Calculations on a (111)-oriented Ag2CdSnSe3S surface [Cm] with r2SCAN+rVV10 yield a γ_surf of 0.49 J/m^2.
With DFT-r2SCAN, we obtain for a (21-31)-oriented Y2Ti2Co15 surface [R-3m] a γ_surf of 2.17 J/m^2.
With DFT-r2SCAN, we obtain for NiZr2S4 [Cm] a heat of formation of -1.57 eV per atom.
With DFT-r2SCAN, we obtain for Br in an interstitial position in Co14Ni [P42/mnm] a change in total magnetic moment of the cell on adding one Br atom of -0.50 μB.
Calculations on TbSbTe [Pnma] with DFT-r2SCAN yield a mass per unit volume of 7.96 g/cm³, a signed distance to the hull of all other phases (positive above) of 5 meV/atom and a DOS at E_F of 0.09 per eV per atom.
With HSE06 with spin-orbit coupling where it matters, over all directions, we obtain for Lu3NbO7 [C2221] an electron effective mass m* of 1.70 m₀.
Calculations on Cu3Ag2 [P4/m] with DFT-r2SCAN yield a heat of formation of 0.12 eV per atom.
Calculations on Zr3Ti2Ga3 [P63/mcm] with DFT-r2SCAN yield a surface energy γ of the lowest-energy face in its most stable termination of 1.84 J/m^2 and a WF of the most easily formed facet in its most stable termination of 3.66 eV.
With r2SCAN+rVV10, we obtain for H in an interstitial position in Hg2BeTe3 [Cmc21] (remark: may include the filling of a band) a binding energy of an extra hydrogen atom to the host lattice of -1.76 eV.
Calculations on Zr3ZnN [Cmcm] (elements: metals) with DFT-r2SCAN yield a formation energy of the most stable exchange antisite pair of 3.36 eV.
With HSEsol, we obtain for Ca8Y7Bi8SbSe32 [C2/m] a heat of formation of -1.44 eV per atom.
Calculations on a (01-15)-oriented Y3N2 surface [R-3m] with r2SCAN+rVV10 yield a workfunction of 2.65 eV.